First-principles data

In the lab, Ba2TiO4 (P21/c) shows a density of 5.3 g/cm³ (pycnometric). When Ba2TiO4 [I4/mmm] is calculated with r2SCAN, the density is 5.99 g/cm³, the energy above competing phases is 15 meV/atom and the cohesive energy is 6.15 eV/atom.
When Ba3US7 [Imm2] is calculated with r2SCAN, the bulk modulus is 47 GPa.
We ran r2SCAN on Mn₃Co₃Ga₂ [R3m] and found that its volume is 12.1 Å³/atom.
When SrAl₂Sb₂O₇ [R32] is calculated with DD-r2SCANH with spin-orbit coupling, the excess of the least direct gap over the band gap by DD-r2SCANH is 0.38 eV.
When LuTi₇V₁₆O₃₂ [I-42m] is calculated with r2SCAN+U, the density is 4.88 g/cm³, the energy above competing phases is 13 meV/atom and the states at Fermi level is 0.16 per eV per atom.
We ran HSE06+D3 on MnW7S16 [P-6m2] and found that its volume is 16.9 Å³/atom.
When Hf₂Zr₆Pd₃Ag [P4/mmm] is calculated with r2SCAN, the bulk modulus is 126 GPa.
When Ta₂PtS₇ [C2/m] is calculated with r2SCAN+D4, the density is 6.49 g/cm³, the energy above competing phases is 37 meV/atom and the states at Fermi level is 0.06 per eV per atom.
We ran r2SCAN on TaPd₃Pt₄ [I4/mmm] and found that its bulk modulus is 234 GPa.
When Sc₃Si [P4₂/n] is calculated with r2SCAN, the volume is 21.6 Å³/atom.
When Bi₃Se₂S₂ [C2/m] is calculated with r2SCAN+rVV10, the energy of formation is -0.29 eV/atom.
We ran r2SCAN+rVV10, for its lowest face on Zr5Sb3Se [P63/mcm] and found that its surface energy is 1.12 J/m² and its work function is 3.94 eV.
When NiSnF₄ [C2/c] is calculated with HSE06, the net moment is 0.00 μB/atom.
When ErBiO₃ [R3c] is calculated with HSE06, the volume is 16.0 Å³/atom.
We ran r2SCAN on ordered NaI₀.₅Cl₀.₅ [R-3m] and found that its volume is 27.7 Å³/atom.
When Pb₇BeSn₂₄Te₃₂ [R3m] is calculated with r2SCAN, the bulk modulus is 29 GPa.
We ran PBEsol on the (0001) surface of Zr₅NiSn₃ [P6₃/mcm] (NM calculation) and found that its surface energy is 1.67 J/m2.
We ran HSE06 on spinel CdSc₂Se₄ and found that its complexity factor of the holes in HSE06 is 1.9, its hole mass in HSE06, in the lightest direction is 0.64 mₑ, its hole mass in HSE06, in the heaviest direction is 0.64 mₑ, its least vertical distance from the holes' band to the next, near its edge, in HSE06 is 0.00 eV, its assured complexity factor of the holes in HSE06 is 1.9 and its assured density-of-states mass of the holes in HSE06 is 0.97 mₑ.
When KNa₂BN₂ [I4/mmm] is calculated with r2SCAN+rVV10, the volume is 14.9 Å³/atom.
When strontium monouranate [R-3m] is calculated with HSE06, the complexity factor of the electrons in HSE06 is 3.3, the electron mass in HSE06, in the lightest direction is 4.71 mₑ, the least vertical distance from the electrons' band to the next, near its edge, in HSE06 is 0.30 eV, the assured complexity factor of the electrons in HSE06 is 3.3, the assured density-of-states mass of the electrons in HSE06 is 10.49 mₑ and the least vertical distance from the electrons' band to the next, near its edge, in HSE06, up to 5 eV is 0.30 eV.
When the (100) surface of murdochite-type Mg₆MnO₈ is calculated with the study of adsorption in HSE06 (starting from r2SCAN's structures), the adsorption energy of OH by HSE06 is -0.57 eV.
When Mg₂AuBS₄ [I-42m] is calculated with HSE06, the energy of formation is -0.87 eV/atom.
We ran r2SCAN+rVV10 on VRe2O9 [Cmc21] and found that its net moment is 0.00 μB/atom.
We ran HSE06 on K₂CuNbSe₄ [Fddd] and found that its calculated band gap is 2.53 eV.